DFT results

detailed balance with unit sticking on rev-vdW-DF2 gives CH3NC(CH3)NCH2 adsorbed on Al/Cu-terminated η2-CuAl(001) (axes b < c < a) (remark: this method missed its lab check on binding energies) a log10(k_d/s⁻¹) for desorption at 200 °C of -18.2, a log10(k_d/s⁻¹) for desorption at 300 °C of -11.6 and a log10(k_d/s⁻¹) for desorption at 400 °C of -7.0.